First-principles data

When F on O's site in amorphous InGaZnO4 (at an O site originally bonded to Ga at 1.86 Å, Zn at 1.97 Å, In at 2.21 Å) is calculated with HSE06 (relaxed in HSE06) (remark: a learned potential made the glass; not checked against measurements; one site in one model), the reaction energy of filling the O vacancy (negative if favourable) (from ½F2, charge 0 when empty and +1 when filled, Fermi level at the conduction band minimum) is -4.49 eV and the reaction energy of filling the O vacancy (negative if favourable) (from ½F2, charge +2 when empty and +1 when filled, Fermi level at the conduction band minimum) is -4.71 eV. We ran HSE06 on the nitrogen-on-oxygen substitutional defect in amorphous indium-gallium-zinc oxide (In:Ga:Zn molar ratio of 3:1:1) (at an O site originally bonded to Ga at 1.83 Å, In at 2.07 Å, In at 2.20 Å) (remark: a learned potential made the glass; not checked against measurements, and a related check on crystals missed; one site in one model) and found that its reaction energy of filling the O vacancy (negative if favourable) (from ½N2, charge 0 when empty and -1 when filled, Fermi level at the conduction band minimum) is 1.53 eV and its reaction energy of filling the O vacancy (negative if favourable) (from ½N2, charge +2 when empty and -1 when filled, Fermi level at the conduction band minimum) is 1.39 eV. We ran HISS on F on O's site in amorphous In-Ga oxide (In:Ga = 3:1) (mean over sites) (remark: a learned potential made the glass; not checked against measurements; the sites that gave a value needn't be typical) and found that its reaction energy of filling the O vacancy (negative if favourable) (from ½F2, charge 0 when empty and +1 when filled, Fermi level at the conduction band minimum) is -4.75 eV. We ran HSE06 (relaxed in HSE06) on the fluorine-on-oxygen substitutional defect in amorphous indium-gallium-zinc oxide (In:Ga:Zn molar ratio of 10:1:1) (at an O site originally bonded to In at 2.09 Å, In at 2.15 Å, In at 2.26 Å, In at 2.42 Å) (remark: a learned potential made the glass; not checked against measurements; one site in one model) and found that its reaction energy of filling the O vacancy (negative if favourable) (from ½F2, charge 0 when empty and +1 when filled, Fermi level at the conduction band minimum) is -4.42 eV and its reaction energy of filling the O vacancy (negative if favourable) (from ½F2, charge +2 when empty and +1 when filled, Fermi level at the conduction band minimum) is -4.29 eV. We ran HSE06 (relaxed in HSE06) on Cl on O's site in amorphous In-Zn oxide (In:Zn = 5:1) (at an O site originally bonded to In at 2.04 Å, In at 2.07 Å, In at 2.11 Å) (remark: a learned potential made the glass; not checked against measurements; one site in one model) and found that its reaction energy of filling the O vacancy (negative if favourable) (from ½Cl2, charge 0 when empty and +1 when filled, Fermi level at the conduction band minimum) is -1.87 eV and its reaction energy of filling the O vacancy (negative if favourable) (from ½Cl2, charge +2 when empty and +1 when filled, Fermi level at the conduction band minimum) is -1.75 eV.